DFT results

When the (10-11) surface of YSc2 (space group P6/mmm) is calculated with DFT-r2SCAN, the E_vac − E_F is 3.22 eV.